Computed values

GGA-PBE predicts that the (11-20) surface of InGaZnO4 (IGZO) (No. 160) (5.0 Å slab) has an electron affinity of 4.79 eV.
PBE+D3(BJ) gives the (010) surface of Li2GaAlO4 (C2/m) (7.1 Å film) a theoretical direct band gap of 2.689 eV.